DFT results

Crystal, Space group, Functional, Result
trigonal InGa₃Sb₃As, "P3m1, No. 156", "the study of doping limits (r2SCAN+rVV10, against HSE06's band edges)", n-type doping limit below the conduction-band bottom -0.45 eV; p-type doping limit above the valence-band top -0.93 eV
orthorhombic Ba₂Ta₂O₇, "Cmcm, No. 63", "the study of doping limits (r2SCAN, against HSE06's band edges)", n-type doping limit below the conduction-band bottom 0.14 eV; p-type doping limit above the valence-band top 2.07 eV
monoclinic MgSc₈(SH)₆Se₂S₈, "C2, No. 5", "the study of doping limits (r2SCAN, against HSE06's band edges)", n-type doping limit below the conduction-band bottom 1.01 eV; p-type doping limit above the valence-band top 1.07 eV; lower doping limit 1.01 eV
rhombohedral Sc₂CO, "R-3m, No. 166", "the study of doping limits (r2SCAN, against HSE06's band edges)", n-type doping limit below the conduction-band bottom -0.84 eV; p-type doping limit above the valence-band top 0.40 eV; lower doping limit -0.84 eV